Calculations on In5AlN3Sb3 (Amm2) with GGA-PBEsol yield a crystal density of 6.860 g/cc, a mean nearest-neighbour (NN) spacing of 2.331 angstrom, a lattice constant a of 15.71 angstrom, a cell parameter along the b axis of 5.301 angstrom, a cell parameter along the c axis of 5.862 angstrom and a ⟨d⟩ from the N site to its 6 NNs of 2.505 angstrom.

Calculations on KNbS3 (Amm2) (-2.4% uniaxial strain along [001]) with GGA-PBEsol (remark: doubtful: the k-mesh, or the interpolation on it, may be too coarse) yield a d_min(Nb–first shell) of 2.241 angstrom.